Calculated properties

1. WSi2 in I4/mmm, 0.2 at.% W-rich: r2SCAN + dilute-defect thermodynamics (remark: this method missed its lab check on diffusion in compounds; a lower path may exist; uses lower magnetic states in which it wasn't relaxed; may not be converged with the cell's size) Arrhenius activation energy of Dc for the W antisite-vacancy pair at 300 °C, including defect formation and migration 3.47 eV, effective activation energy for divacancy-mediated diffusion along the c axis at 300 °C (formation + migration) 10.62 eV